{"formula": "Au3F8", "sg": "P21/c", "case": "at 300 K", "xc": "r2SCAN+rVV10", "intragrain lattice thermal conductivity along a for a grain size of 100 nm [W m-1 K-1]": 0.86, "κL along b in a single 100 nm grain [W m-1 K-1]": 1.8, "intragranular κ_lat along the c axis (grain size 100 nm) [W m-1 K-1]": 1.2}
{"formula": "Sr5ZrTi4O15", "sg": "R-3m", "xc": "hybrid DFT (HSE06)", "optical dielectric constant": 4.82, "refractive index (RI)": 2.20, "optical birefringence": 0.001, "reflectance in the transparent region below the gap": 0.140, "electronic contribution to the polarizability [Å³ per formula unit]": 41.4}